Simulation summary

According to DFT-r2SCAN, an O atom (bonded to 2 In and 2 Zn; 3.58 Å from the defect) at an O vacancy (charge 0; the missing O was bonded to 1 Ga and 2 Zn; nearest metals Ga at 1.4 Å, Zn at 1.8 Å, Zn at 1.9 Å, Ga at 2.9 Å and Ga at 3.0 Å) in non-crystalline InGaZnO4 formed by cooling at 3 kelvin per picosecond (remark: such values missed their lab check; a learned potential made the glass) has a ¹⁷O QCC (C_Q) of -2.01 MHz and an EFG asymmetry parameter η of 0.76.